Simulation summary

CCSD(T)//PBE0-D3(BJ) gives the gas-phase reaction BCl2(O2CH) → BCl2 + O2CH (remark: not checked against measurements; a large T1 diagnostic; the program warned about an electronic state) a bond strength as the dissociation enthalpy at T = 298 K of 545.3 kJ/mol.